Crystal & Case & Functional & Remark & ⟨d(Si-O)⟩ to the surface before the kick [Å] & pre-kick Bader charge of the kicked Si [e] & avg. Bader charge (bonded O neighbors, pre-kick) [e] \\
\hline
a-SiO$_2$ with surface Si–CH$_3$ groups (4.1 nm⁻²) & recoil ejection of Si from the surface, T = 0 K, cell area A = 1.45 nm², outward recoil ⊥ surface, Si bound to 4 substrate O atoms, height −5.60 Å relative to the topmost atom & r2SCAN meta-GGA & a learned potential made the glass & 1.63 & 3.23 & -1.62 \\